Computed values

With r2SCAN+rVV10, we obtain for C15H10F2O [P-1] a conduction-band density-of-states effective mass of 3.4 m_0, a conduction band effective density of states Nc at room temperature of 1.5e+20 cm⁻³, an energy of the next conduction band above the lowest one of 0.35 eV, a mh of 4.3 m_0, a mdh* of 5.7 m_0 and an effective DOS Nv (T = 300 K) of 3.4e+20 cm⁻³.